Simulation summary

With DFT (PBEsol), we obtain for LaTaN₂O in P3₂21 a Voigt-Reuss-Hill Poisson ratio ν_VRH of 0.285, a speed of sound (longitudinal, polycrystalline) of 6.289 km/s, a polycrystalline transverse sound velocity of 3.451 km/s and a Debye temperature from elastic wave velocities of 486.0 K.
With DFT (r2SCAN), we obtain for Sr₂TiOsO₆ in Fm3̄m a Voigt-Reuss-Hill Poisson ratio ν_VRH of 0.288, a speed of sound (longitudinal, polycrystalline) of 6.872 km/s, a polycrystalline transverse sound velocity of 3.749 km/s and a Debye temperature from elastic wave velocities of 542.8 K.
With DFT (r2SCAN), we obtain for NbCo₂Fe in P4/mmm (remark: not the ground state; doubtful: it relaxed to a cell whose proportions differ from the given one's by over 8%) a Voigt-Reuss-Hill Poisson ratio ν_VRH of 0.298, a speed of sound (longitudinal, polycrystalline) of 5.978 km/s, a polycrystalline transverse sound velocity of 3.209 km/s and a Debye temperature from elastic wave velocities of 453.6 K.
Calculations on La₃Se₄ in R3̄m with r2SCAN+rVV10 (remark: doubtful) yield a Voigt-Reuss-Hill Poisson ratio ν_VRH of 0.320.
Calculations on rock-salt hafnium carbide in Fm3̄m with DFT (r2SCAN) yield a Voigt-Reuss-Hill Poisson ratio ν_VRH of 0.189, a speed of sound (longitudinal, polycrystalline) of 6.388 km/s, a polycrystalline transverse sound velocity of 3.958 km/s and a Debye temperature from elastic wave velocities of 560.7 K. In experiments on it, the Poisson's ratio is 0.18 (298 K) and the Debye temperature is 549 K (calorimetric, per gram-atom basis, average or preferred value, low-temperature heat capacity).
Calculations on AgCu₇ in Fm3̄m with N12 yield a Voigt-Reuss-Hill Poisson ratio ν_VRH of 0.329, a speed of sound (longitudinal, polycrystalline) of 4.609 km/s, a polycrystalline transverse sound velocity of 2.329 km/s and a Debye temperature from elastic wave velocities of 336.1 K.
Calculations on Cs2SeI6 in Fm-3m with optB88-vdW yield a Voigt-Reuss-Hill Poisson ratio ν_VRH of 0.290, a speed of sound (longitudinal, polycrystalline) of 2.254 km/s, a polycrystalline transverse sound velocity of 1.226 km/s and a Debye temperature from elastic wave velocities of 115.9 K.
With SevenNet-l3i5 (machine-learned potential), we obtain for SrMnAl3 in Pm-3m a Voigt-Reuss-Hill Poisson ratio ν_VRH of 0.361, a speed of sound (longitudinal, polycrystalline) of 5.471 km/s, a polycrystalline transverse sound velocity of 2.553 km/s and a Debye temperature from elastic wave velocities of 310.5 K.
With optPBE-vdW, we obtain for Ba2WInO6 in Fm-3m a Voigt-Reuss-Hill Poisson ratio ν_VRH of 0.290, a speed of sound (longitudinal, polycrystalline) of 5.586 km/s, a polycrystalline transverse sound velocity of 3.039 km/s and a Debye temperature from elastic wave velocities of 413.3 K.
Calculations on Yb₆TaO₁₂ in R3̄ with MACE-MPA-0 (machine-learned potential) yield a Voigt-Reuss-Hill Poisson ratio ν_VRH of 0.328, a speed of sound (longitudinal, polycrystalline) of 3.659 km/s, a polycrystalline transverse sound velocity of 1.851 km/s and a Debye temperature from elastic wave velocities of 259.8 K.
Calculations on LiZrRhPb in F-43m with hybrid DFT (HSE06) yield a Voigt-Reuss-Hill Poisson ratio ν_VRH of 0.293, a speed of sound (longitudinal, polycrystalline) of 4.632 km/s, a polycrystalline transverse sound velocity of 2.507 km/s and a Debye temperature from elastic wave velocities of 323.3 K.
With DFT (r2SCAN), we obtain for C15 ZrCo2 in Fd-3m a Voigt-Reuss-Hill Poisson ratio ν_VRH of 0.301, a speed of sound (longitudinal, polycrystalline) of 6.109 km/s, a polycrystalline transverse sound velocity of 3.260 km/s and a Debye temperature from elastic wave velocities of 457.3 K. As measured, it has a Debye temperature of 420 K (from elastic constants).
With DFT (r2SCAN), we obtain for B₄SbAs₃ in P4̄3m a Voigt-Reuss-Hill Poisson ratio ν_VRH of 0.145, a Vickers hardness predicted by an empirical model of 18.19 GPa, a speed of sound (longitudinal, polycrystalline) of 7.282 km/s, a polycrystalline transverse sound velocity of 4.693 km/s and a Debye temperature from elastic wave velocities of 624.9 K.
Calculations on Ti₄CuTe₈ in F4̄3m with DFT (r2SCAN) yield a Voigt-Reuss-Hill Poisson ratio ν_VRH of 0.306, a speed of sound (longitudinal, polycrystalline) of 3.551 km/s, a polycrystalline transverse sound velocity of 1.877 km/s and a Debye temperature from elastic wave velocities of 207.7 K.
With DFT (PBEsol), we obtain for Rh₇Zn in Fm3̄m a Voigt-Reuss-Hill Poisson ratio ν_VRH of 0.275, a speed of sound (longitudinal, polycrystalline) of 6.173 km/s, a polycrystalline transverse sound velocity of 3.441 km/s and a Debye temperature from elastic wave velocities of 479.6 K.
Calculations on YMo₄Cu₃O₁₂ in Im3̄ with DFT (PBEsol) yield a Voigt-Reuss-Hill Poisson ratio ν_VRH of 0.369, a speed of sound (longitudinal, polycrystalline) of 6.863 km/s, a polycrystalline transverse sound velocity of 3.127 km/s and a Debye temperature from elastic wave velocities of 478.7 K.